Calculated properties

formula  symmetry  case  measured  functional  remark  result
PbV4C2As  P-6m2  in the V4GaC2As lattice  -  DFT-r2SCAN  -  average nearest-neighbor distance 2.168 Å; average Pb-site bond length (12 nearest neighbors) 2.922 Å
CaGeTe2O8  R-3m  -  -  DFT-r2SCAN  -  mass density 4.858 g cm⁻³; average nearest-neighbor distance 1.903 Å; cell parameter a 5.873 Å; c-axis length 17.02 Å; average Te-site bond length (4 nearest neighbors) 1.898 Å
AlPt2Mg  P4/mmm  -  -  MS0  -  mean density of states in a window of roughly ±0.2 eV centred on E_F 0.244 states/eV per atom; Fermi velocity averaged over the Fermi surface 8.423 10⁵ m/s
W4Ti  I4/m  -  -  r²SCAN+D3(BJ)-ATM+SOC  -  mean density of states in a window of roughly ±0.2 eV centred on E_F 0.571 states/eV per atom
In2Sc6BN  P4/mmm  -  -  SevenNet-0 (machine-learned potential)  without LO-TO splitting  highest optical phonon frequency at Γ 566 cm⁻¹
FeIn2BiO6  R3  -  -  evGW@r²SCAN  not the ground state  calculated bandgap 3.38 eV
Ga2AuRh2MnTi2  P-4m2  in the Ti2MnRh2CuGa2 lattice  -  DFT-r2SCAN  -  average nearest-neighbor distance 2.566 Å; average Au-site bond length (14 nearest neighbors) 2.799 Å
KrF3  P2_1/c  under 0.5 GPa pressure  -  HSE06+D3(BJ)  without LO-TO splitting  highest optical phonon frequency at Γ 613 cm⁻¹
Al3CoNi2  P4/mmm  -  -  WC  -  mean density of states in a window of roughly ±0.2 eV centred on E_F 0.502 states/eV per atom
SiCl2F3I  Cmce  -  -  HSE06+D3(BJ)  -  atomic volume 22.7 A^3/atom
Pd7Ge  Fm-3m  (001) in-plane biaxial strain of -1.2%  -  DFT-r2SCAN  -  atomic volume 14.8 A^3/atom
SnCrSrCaO6  F-43m  -  -  DFT-r2SCAN  -  enthalpy of formation -2.50 eV/atom
body-centered cubic platinum  -  -  Pt (cubic, Fm-3m): density 21.5 g/cm³ (298 K)  DFT-r2SCAN  -  mass density 20.93 g cm⁻³; average nearest-neighbor distance 2.719 Å; cell parameter a 3.140 Å; average Pt-site bond length (8 nearest neighbors) 2.719 Å
Li2Pd5Sb  I4/mmm  -  -  PET-OMat-S (machine-learned potential)  -  enthalpy of formation -0.41 eV/atom
Ga4Mn3PdY2  P-4m2  -  -  DFT (LDA)  -  mean density of states in a window of roughly ±0.2 eV centred on E_F 0.891 states/eV per atom; electron spin polarization in an energy window around E_F -24.05 %; largest atomic spin magnetic moment 3.076 μB
IrBiF6  R-3  -  -  MACE-MPA-0 (machine-learned potential)  -  elastic constant C44 27.73 GPa; ν_VRH 0.219; isotropic aggregate V_P 2.588 km s⁻¹; transverse elastic wave velocity in the polycrystal 1.552 km s⁻¹; Debye temperature from elastic wave velocities 202.1 K
Mg3MnO4  Cmmm  -  -  DFT-PBEsol  -  magnetization M 0.00 μB per atom
Li2PbSn  F-43m  -  -  DFT-PBEsol  doubtful: the cell is unstable against strain in DFT  elastic constant C11 21.31 GPa; elastic constant C12 42.61 GPa; elastic constant C44 3.23 GPa
MnLiAgAsTe4  I-4  -  -  DFT-r2SCAN  -  atomic volume 31.3 A^3/atom
BiAu2Se  R-3m  -  -  PET-OMAD-S (machine-learned potential)  -  bulk elastic modulus 90 GPa
NiBa3  Cmmm  -  -  DFT (LDA)  -  mean density of states in a window of roughly ±0.2 eV centred on E_F 0.811 states/eV per atom; Fermi velocity averaged over the Fermi surface 3.023 10⁵ m/s
Hf2Ge  I4/mcm  +1.6% biaxial strain in the (110) plane, other dimensions held  -  DFT-PBEsol  -  strain energy per atom 9.829 meV/atom; mean in-plane normal stress in the tension-positive convention 5.071 GPa
CoFe2Mn  I4/mmm  -  -  DFT-PBEsol  doubtful  magnetization M 0.49 μB per atom
Co3FeTi12  C2/m  (001) in-plane biaxial strain of -1%  -  EAM (force field)  -  strain energy per atom 2.521 meV/atom; mean in-plane normal stress in the tension-positive convention -2.554 GPa
Al3PO7  R3m  -  -  MACE-MPA-0 (machine-learned potential)  -  atomic volume 10.4 A^3/atom
Al5BP6  C2/m  -  -  AM05  -  enthalpy of formation -0.13 eV/atom
Cr2MoGe  Ama2  (010) in-plane biaxial strain of -1%  -  DFT-r2SCAN  -  atomic volume 12.8 A^3/atom
Ga2InB2As5  R3m  -  -  MACE-MPA-0 (machine-learned potential)  -  atomic volume 21.0 A^3/atom
InCr6P  Pm-3  in the Cr6AlP lattice  -  DFT-HSE06  -  calculated bandgap 0.00 eV
AlCr3Y2  R-3m  -  -  optPBE-vdW  -  calculated bandgap 0.00 eV
Cu3V  P6_3/mmc  -  -  HISS  not the ground state  transverse elastic wave velocity in the polycrystal 2.469 km s⁻¹; Debye temperature from elastic wave velocities 346.6 K
CuOsC5N6O  I4mm  -  -  DD-RSH-CAM  -  calculated bandgap 5.53 eV